According to DFT-LDA, the Rb₂TiF₅(010) surface (No. 71) (slab thickness = 12.6 Å) (remark: doubtful: it includes the strain energy of another functional's geometry) has a surface energy γ of 0.54 J m-2. At the HSE level, the MgHg₂SSe₂(010) surface (No. 36) (slab thickness = 3.6 Å) shows a theoretical band-gap energy of 2.36 eV. At the r²SCAN level, Fr₂NiO₂ (No. 139) shows a largest on-site spin moment of 1.311 Bohr magnetons. At the r²SCAN level, Ni₃RuCo₄Si₃Ge (No. 6) shows a cell volume per atom of 11.2 A^3/atom. At the r²SCAN level, an As atom occupying a Te lattice site (As(Te)) (6-fold site) in BaCaMnTe₃ (No. 63) (1 out of 18) (remark: not the ground state) shows a total magnetic moment per cell of 29 Bohr magnetons and a largest on-site spin moment of 4.439 Bohr magnetons. At the PET-OMat-S (machine-learned potential) level, Li₂BaSiSTe₂Se (No. 8) shows a modulus of rigidity (Hill average) of 13.41 GPa, an aggregate Young's modulus Y (VRH) of 34.60 GPa, a highest Γ-point phonon frequency of the simulation cell of 482.1 cm⁻¹, a ΔH_mix relative to Li₂BaSiSSe₃ (Cm) and Li₂BaSiSTe₃ (Cm) of 10.24 meV atom⁻¹, a Voigt-Reuss-Hill Poisson ratio ν_VRH of 0.290 and an aggregate compressional wave velocity VP of 3.345 km s⁻¹. At the EAM (force field) level, Ti₃CuAl₂ (No. 10) (remark: without LO-TO splitting) shows a highest Γ-point phonon frequency of 314 cm⁻¹. At the GGA-PBEsol level, Ca2Zn4Al3Sn (C222) (remark: doubtful: it relaxed to a cell whose proportions differ from the given one's by over 8%) shows an aggregate compressional wave velocity VP of 5.228 km s⁻¹, an aggregate shear-wave velocity VS of 3.125 km s⁻¹ and a Debye temperature (elastic) of 383.0 K. At the GGA-PBEsol level, a neutral vacancy on the B sublattice (V(B)) (site 2 of 3) in Ta₃W₃B₄ (No. 5) (30-atom supercell, elemental reference states) shows a formation energy E_f of 2.22 eV. According to GGA-PBEsol, a neutral vacancy on the P sublattice (V(P)) (site 2 of 2) in KNaMg₂P₂ (No. 99) (24 atoms per supercell) has a theoretical largest gap near EF of 0.696 eV and a theoretical energy gap between occupied and unoccupied states of 0.000 eV. According to r²SCAN, ThPo₂Br₂ (No. 12) has a mean density of states in a window of roughly ±0.2 eV centred on EF of 0.189 states/eV per atom. According to r2SCAN+SOC, Hg substituting for Zn (next to 2 Zn) in Sr3Zn3Ga (P-1) (1 in 12) has a mean density of states in a window of roughly ±0.4 eV centred on EF of 0.620 states/eV per atom. According to r²SCAN, Ca substituting for Yb in Yb3Pd4 (R-3) (1 in 12) (remark: doubtful) has a mean density of states in a window of roughly ±0.4 eV centred on EF of 6.380 states/eV per atom. According to PBEsol+DMFT, a Ca atom occupying a Mg lattice site (Ca(Mg)) in Mg₂TiIn₃S₈ (No. 166) (1 out of 4) has a largest long-lived d-shell local moment in the paramagnetic state of 0.954 Bohr magnetons and an instantaneous d-shell moment (maximum over sites) of 1.516 Bohr magnetons. According to r²SCAN, Ag₂AlGaSe₄ (No. 7) has a cell volume per atom of 24.8 A^3/atom. At the r²SCAN level, Rb₃K₃Cd₆As₅P (No. 157) shows a ΔH_mix relative to RbKCd₂P₂ (P-3m1) and RbKCd₂As₂ (P-3m1) of 0.769 meV atom⁻¹. According to r2SCAN+D3(BJ)-ATM, the CdHgTe₂(110) surface (No. 122) (slab thickness = 9.2 Å) has a surface energy γ of 0.28 J m-2. According to GGA-PBEsol, the orthorhombic-I zirconium oxide(010) surface (slab thickness = 15.1 Å) has an ionization potential of 7.14 eV. At the HSE level, SrLa₂ (No. 164) shows a mean density of states in a window of roughly ±0.2 eV centred on EF of 1.066 states/eV per atom and an average Fermi velocity of 2.729 10⁵ m/s. At the GGA-PBEsol level, an Al atom occupying an In lattice site (Al(In)) (site 2 of 3) in Ba₂AgZn₃In₄ (No. 21) (1 out of 12) shows a substitution energy E_sub of 0.32 eV. At the HSE level, a neutral vacancy on the Cu sublattice (V(Cu)) (site 4 of 5) in LaCu₁₀In (No. 47) (24-atom supercell, elemental reference states) (remark: doubtful: it includes the strain energy of another functional's geometry) shows a formation energy E_f of 0.45 eV. According to MS0, Ca substituting for Ta (site 2 of 2) in SrTa4O11 (P6322) (1 in 8) has a total magnetic moment per cell of 3.004 Bohr magnetons and a largest on-site spin moment of 0.441 Bohr magnetons. At the GGA-PBEsol level, In4P3As (R3m) shows a formation energy per atom of -0.20 eV/atom. At the r²SCAN level, Re substituting for Cu in stannite Cu2ZnSiTe4 (I-42m) (1 in 10) (remark: doubtful: the moment doesn't fit the electron count, so bands are partly filled on this k-mesh) shows a total magnetic moment per cell of 1.5 Bohr magnetons and a largest on-site spin moment of 0.774 Bohr magnetons.